DFT results

PET-OMat-S (machine-learned potential) gives orthorhombic Fe3N2(100) (space group #62) (8.5-Å-thick slab) a surface energy of 1.2 J/m2.

r²SCAN gives CaAgF3 (space group R3c) a formation energy of -2.9 eV/atom.

GGA-PBEsol predicts that Ni substituting for Pd (next to 4 Ag and 8 Pd) in Pd6AuAg (space group P4/mmm) (1 in 24) (remark: doubtful) has a net spin moment of the cell of 2.004 μB.

GGA-PBEsol gives tetragonal Ga2CuRh4Mn (space group #123) (remark: not the ground state) a density of states within about 0.4 eV of the Fermi level of 0.714 states/eV per atom, a spin polarisation near the Fermi level of 34.09 % and a largest spin moment on one atom of 3.309 μB.

EV93 predicts that rock salt gallium nitride(110) (space group #225) (13.4-Å-thick slab) has an electron affinity of 4.0 eV. In the lab, GaN (wurtzite, P63mc) shows an electron affinity of 4.2 eV.

r²SCAN predicts that the (100) surface of VRu4Ge3 (space group I4/mmm) (10.6 Å film) has a computed band gap of 0.0 eV.

N12 predicts that the Co(Ni) defect in cubic Ni2Sc2O7 (space group #227) (site fraction 1/8) (remark: doubtful: it includes the strain energy of another functional's geometry) has a substitution energy of -0.5 eV.

HSE predicts that hexagonal scandium antimonide(11-20) (space group #194) (6.1-Å-thick slab) has a computed band gap of 0.4 eV.

HSE12+SOC gives the Cr(Mo) defect in a sheet of molybdenum ditelluride (site fraction 1/12) an ionization energy of 5.1 eV.

GGA-PBEsol predicts that inverse Heusler CoFe2Si (space group #216) has a volume of 11 Å³/atom.

r²SCAN gives rhombohedral Zn6Au8Pd (space group #148) a lattice constant a of 7.466 Å, a lattice constant c of 15.95 Å, a density of 13.42 g/cm³, a mean distance to the nearest neighbour of 2.608 Å and a shortest distance between two atoms of 2.601 Å.

GGA-PBEsol predicts that triclinic Zn3Mn3Ba3Se8S (space group #1) (intermediate pair) (remark: not the ground state) has a net spin moment of the cell of 30 μB, a largest spin moment on one atom of 4.432 μB and an interaction energy of the pair (negative for attraction) of -0.002 eV.

GGA-PBEsol predicts that rhombohedral vanadium sesquioxide(11-20) (space group #148) (9.5-Å-thick slab) has a mean distance to the nearest neighbour of 1.897 Å, a distance between the film's outermost nuclei of 9.559 Å and a shortest distance between two atoms of 1.780 Å.

r2SCAN+rVV10 gives NbVF6 (space group Fm-3m) (remark: not the ground state) a density of states within about 0.4 eV of the Fermi level of 0.635 states/eV per atom, a spin polarisation near the Fermi level of -57.05 % and a largest spin moment on one atom of 2.290 μB.

r²SCAN predicts that tetragonal magnesium silicide(100) (space group #129) (6.2-Å-thick slab) (remark: doubtful) has a density of states within about 0.2 eV of the Fermi level of 0.574 states/eV per atom.

r²SCAN gives a neutral O vacancy (site 1 of 3) in Ca2AlNbO6 (space group P21/c) (40-atom cell, from the pure elements) a formation energy of 6.9 eV.